Calculated properties

[r²SCAN] Ta5Nb6Sb (space group Immm): average Bader charge of Ta = -0.03 e, average Bader charge of Nb = 0.20 e, average Bader charge of Sb = -1.01 e